First-principles data

* Fe-Co-Ni-Pd compound Fe6CoNi2Pd3 [C2/m, no. 12]: LDA (remark: doubtful: it includes the strain energy of another functional's geometry) energy of mixing from Fe2NiPd and Fe2CoPd in the Cmmm structure -1.155 meV/atom